DFT results

| Formula | Case | Theory | Remark | Log10 of the equilibrium fractional coverage by the intact molecule, ignoring reactions (400 °C) |
|---|---|---|---|---|
| amorphous SiO2 with 4.1 OH/nm² | MoCl5 adsorbed on a full inhibitor layer of pinacolborane (bound by HBpin + H* → BC6H12O2* + H2; 2.8 per nm²), 10 Pa gas pressure, 1.45 nm² cell | transition-state theory on optB88-vdW//r2SCAN+rVV10 | not checked against measurements; one patch of a glass that a learned potential made; the reference layer relaxed to a lower form; the slab has a lower form; with estimated vibrations | -7.1 |
| amorphous TiO2 with 4.1 OH/nm² | MoCl5 adsorbed on a full inhibitor layer of trimethoxy(propyl)silane (bound by Si(nPr)(OMe)3 + H* → SiC5H13O2* + CH4O; 2.0 per nm²), 10 Pa gas pressure, 1.46 nm² cell | transition-state theory on rev-vdW-DF2//r2SCAN+rVV10 | not checked against measurements; one patch of a glass that a learned potential made; with estimated vibrations | -8.4 |